Computed values

Crystal & Space group & Case & Method & Remark & Result & experimental value \\
\hline
NiW & Pmm2 & - & PET-OMat-S (machine-learned potential) & - & shear modulus (Hill average) 74.17 GPa; Young's modulus (Hill average) 202.0 GPa; Poisson's ratio (Hill average) 0.362; longitudinal speed of sound in a polycrystal 4.792 km/s; transverse speed of sound in a polycrystal 2.229 km/s; elastic Debye temperature 313.9 K & - \\
tetragonal ordered GaAs0.5Sb0.5 & P-4m2, tetragonal & keeping the In2AsSb lattice & PET-OMat-S (machine-learned potential) & - & shear modulus (Hill average) 23.00 GPa; Young's modulus (Hill average) 47.37 GPa; elastic constant C11 49.19 GPa; elastic constant C12 -2.45 GPa; elastic constant C13 4.19 GPa; elastic constant C33 40.90 GPa & - \\
cubic caesium tin chloride & - & - & PET-OMat-S (machine-learned potential) & - & shear modulus (Hill average) 9.29 GPa; Young's modulus (Hill average) 24.45 GPa; elastic constant C11 48.10 GPa; elastic constant C12 9.12 GPa; elastic constant C44 5.37 GPa; Poisson's ratio (Hill average) 0.316 & - \\
wurtzite Si0.5Ge0.5 & P63mc, hexagonal & - & MACE-MPA-0 (machine-learned potential) & - & shear modulus (Hill average) 46.44 GPa; Young's modulus (Hill average) 116.0 GPa; energy relative to the P3m1 structure 8.30 meV/atom & - \\
trigonal Ga2AlSb3 & P3m1, trigonal & - & MACE-MPA-0 (machine-learned potential) & - & shear modulus (Hill average) 25.55 GPa; Young's modulus (Hill average) 65.60 GPa; elastic constant C11 91.47 GPa; elastic constant C12 33.78 GPa; elastic constant C13 26.81 GPa; elastic constant C33 97.60 GPa & - \\
RuCoSi4 & R-3m & - & PET-OMat-S (machine-learned potential) & - & shear modulus (Hill average) 44.75 GPa; Young's modulus (Hill average) 122.7 GPa; elastic constant C11 202.7 GPa; elastic constant C12 118.4 GPa; elastic constant C13 143.6 GPa; elastic constant C33 221.8 GPa & - \\
LiRuCd2 & Fm-3m & on the lattice of LiRuIn2 & PET-OMat-S (machine-learned potential) & - & shear modulus (Hill average) 29.80 GPa; Young's modulus (Hill average) 79.57 GPa; elastic constant C11 96.08 GPa; elastic constant C12 72.73 GPa; elastic constant C44 54.70 GPa; Poisson's ratio (Hill average) 0.335 & - \\
tetragonal ordered Nb0.8Ta0.2N & I4/mmm, tetragonal & - & MACE-MPA-0 (machine-learned potential) & - & shear modulus (Hill average) 79.27 GPa; Young's modulus (Hill average) 219.0 GPa; elastic constant C11 421.2 GPa; elastic constant C12 338.0 GPa; elastic constant C13 200.0 GPa; elastic constant C33 461.7 GPa & - \\
cubic BaTiO3 & Pm-3m & - & r2SCAN+rVV10 & - & shear modulus (Hill average) 122.4 GPa; Young's modulus (Hill average) 301.2 GPa; elastic constant C11 326.8 GPa; elastic constant C12 115.7 GPa; elastic constant C44 135.2 GPa & Young's modulus = 120 GPa (cubic, ceramic, above Tc), C11 = 214 GPa (cubic), C12 = 140 GPa (cubic), C44 = 108 GPa (cubic, single crystal, paraelectric phase); BaTiO3 (tetragonal, P4mm): shear modulus = 67 GPa (293 K, polycrystal average from single-crystal data) \\
monoclinic ScGa2Al3N6 & C2/m, monoclinic & - & SevenNet-0 (machine-learned potential) & - & shear modulus (Hill average) 144.8 GPa; Young's modulus (Hill average) 358.2 GPa; Poisson's ratio (Hill average) 0.237; longitudinal speed of sound in a polycrystal 8.948 km/s; transverse speed of sound in a polycrystal 5.255 km/s; elastic Debye temperature 827.0 K & - \\
GaAl4As5 & R3m & - & GFN1-xTB (tight binding) & - & shear modulus (Hill average) 28.25 GPa; Young's modulus (Hill average) 73.93 GPa; Poisson's ratio (Hill average) 0.308; Vickers hardness (empirical estimate) 4.266 GPa; longitudinal speed of sound in a polycrystal 4.962 km/s; transverse speed of sound in a polycrystal 2.612 km/s & - \\
rhombohedral ordered MgSn0.5Si0.5O3 & R3, rhombohedral & - & SevenNet-0 (machine-learned potential) & - & shear modulus (Hill average) 78.88 GPa; Young's modulus (Hill average) 202.9 GPa; elastic constant C11 319.9 GPa; elastic constant C12 137.2 GPa; elastic constant C13 75.99 GPa; elastic constant C33 237.5 GPa & - \\
tetragonal Ni2PtPd & P4/mmm, tetragonal & - & EAM (force field) & - & shear modulus (Hill average) 55.54 GPa; Young's modulus (Hill average) 151.4 GPa; elastic constant C11 268.3 GPa; elastic constant C12 122.6 GPa; elastic constant C13 165.4 GPa; elastic constant C33 214.6 GPa & - \\
hexagonal BaAgBi & P63/mmc, hexagonal & - & r2SCAN meta-GGA & - & shear modulus (Hill average) 24.34 GPa; Young's modulus (Hill average) 60.10 GPa; elastic constant C11 88.83 GPa; elastic constant C12 31.51 GPa; elastic constant C13 18.48 GPa; elastic constant C33 46.79 GPa & - \\
Al2TaSbO8 & Cm & - & PET-OMat-S (machine-learned potential) & - & shear modulus (Hill average) 77.37 GPa; Young's modulus (Hill average) 202.0 GPa; Poisson's ratio (Hill average) 0.306; longitudinal speed of sound in a polycrystal 7.069 km/s; transverse speed of sound in a polycrystal 3.740 km/s; elastic Debye temperature 541.8 K & - \\
orthorhombic TiPdSi2 & Pmc21, orthorhombic & - & SevenNet-l3i5 (machine-learned potential) & doubtful: it relaxed to a cell whose proportions differ from the given one's by over 8% & shear modulus (Hill average) 34.42 GPa; Young's modulus (Hill average) 93.35 GPa & - \\